1. 4H-carborundum (No. 186), point defect P_i: DD-RSH-CAM (remark: a lower state may be missing; the guest may have taken a host atom's site; an unsure finite-size correction; this method missed its lab check) (+5/+3) defect level above the top of the valence band 0.61 eV, (+5/+3) defect level below the bottom of the conduction band 2.73 eV
2. zircon-type ZrSiO4, point defect Li_Zr: HSE06 (remark: the host's gap may be too narrow) (+1/-1) defect level above the top of the valence band 1.15 eV, (+1/-1) defect level below the bottom of the conduction band 5.31 eV, (-1/-3) defect level above the top of the valence band 1.70 eV, (-1/-3) defect level below the bottom of the conduction band 4.76 eV
3. bixbyite yttrium sesquioxide, point defect Fe_Y, ground-state structure at each charge state q: HSE06 (remark: not checked against measurements) (+1/0) defect level above the top of the valence band 0.93 eV, pressure dependence of the (+1/0) level above E_V, d(E_T − E_V)/dP 16 meV/GPa, ∂(E_CBM − ε(+1/0))/∂P 13 meV/GPa
4. ordered Mg0.5Zn0.5O (No. 26), point defect P_Mg, alloy with an ordered atomic arrangement: HSE06 (remark: may be too deep; the host's gap may be too narrow; a less sure level) (+3/+2) defect level above the top of the valence band 3.11 eV, (+3/+2) defect level below the bottom of the conduction band 0.75 eV, (+2/+1) defect level above the top of the valence band 3.38 eV, (+2/+1) defect level below the bottom of the conduction band 0.48 eV